| crystal | symmetry | method | remark | relative energy E_rel (reference: P4/mbm structure) [meV per atom] |
|---|---|---|---|---|
| tungsten triselenide | Pm-3m, cubic | optB88-vdW | doubtful: it includes the strain energy of another functional's geometry | 232.2 |
| cubic perovskite lanthanum orthoferrite | - | HSE06 | doubtful: it includes the strain energy of another functional's geometry | 54.36 |